1. monoclinic Ce₈MnS₁₇ (#12): r2SCAN shortest Mn–S distance 2.33 Å, shortest Ce–S distance 2.77 Å
2. PbSe2 (Pnnm): r²SCAN+rVV10 electron effective mass for density of states calculations 1.1 mₑ, conduction-band effective DOS at 300 K 2.7e+19 per cm³, CB1–CB2 separation 0.00 eV, effective mass (holes) 0.45 mₑ, DOS effective mass m*_DOS (holes) 0.88 mₑ, Nv at 300 K 2.1e+19 per cm³